## cubic tetracalcium trialuminate in I4̄3m, (100) surface plane
r2SCAN+rVV10 results
E_surf: 1.77 J m-2

## CsBiTe2 in R-3m, (10-14) surface
r2SCAN+rVV10 results
E_surf: 0.26 J m-2

## VMoB2 in Amm2, (113) surface
r2SCAN+rVV10 results
E_surf: 3.88 J m-2

## SrGeO3 in Pm-3m, (211) surface
DFT (r2SCAN) results
E_surf: 0.98 J m-2

## rhombohedral Hf₃ZrO in R3, (21̄1̄6) surface plane
DFT (r2SCAN) results
E_surf: 2.01 J m-2

## monoclinic BiSb₇Te₁₂ in C2/m, (001) surface plane
r2SCAN+rVV10 results
E_surf: 0.16 J m-2

## monoclinic lead sesquioxide in P2₁/c, (100) surface plane
DFT (r2SCAN) results
E_surf: 0.41 J m-2

## rhombohedral LuNbC₂ in R3̄m, (101̄4) surface plane
DFT (r2SCAN) results
E_surf: 1.48 J m-2

## orthorhombic WPt₂ in Immm, (015) surface plane
RPBE results
E_surf: 2.17 J m-2

## orthorhombic Ba₂SnSb₃ in Pnma, (101) surface plane
r2SCAN+rVV10 results
E_surf: 0.48 J m-2

## CaCu5-type ThFe₅, (202̄1) surface plane
DFT (r2SCAN) results
E_surf: 2.03 J m-2

## rhombohedral KHoTe₂ in R3̄m, (101̄7) surface plane
r2SCAN+rVV10 results
E_surf: 0.47 J m-2

## Cu2CdSnTe3Se in Cm, (010) surface
DFT (r2SCAN) results
E_surf: 0.46 J m-2

## AgRhS2 in R3m, (10-11) surface
DFT (r2SCAN) results
E_surf: 0.75 J m-2

## tetragonal YZr₂Ga in P4/mmm, (110) surface plane
r2SCAN+rVV10 results
E_surf: 1.61 J m-2

## Ti2Ir6B in Fm-3m, (111) surface
DFT (r2SCAN) results
E_surf: 2.60 J m-2